formula & symmetry & system & functional & defect formation energy [eV] \\
\hline
La$_2$Pt$_4$Ga$_3$Si & P$\bar{4}$m2, no. 115 & neutral antisite Pt on the Ga sublattice (5-fold site), supercell size: 30 atoms, reference: pure elements & PBEsol & 1.1 \\
ZrTi$_5$C$_6$ & P$\bar{3}$m1, no. 164 & neutral C vacancy (site 2 of 3), supercell size: 48 atoms, reference: pure elements & r2SCAN & 1.2 \\